{"formula": "orthorhombic Sc₄CSeS", "sg": "No. 74", "xc": "GGA-PBEsol", "volume [Å³ per atom]": 19.1}
{"formula": "VNi", "sg": "P4/mmm", "case": "-1% uniaxial strain along [001]", "xc": "MEAM (force field)", "energy relative to the unstrained cell [meV/atom]": 1.298, "uniaxial stress, positive in tension [GPa]": -3.361}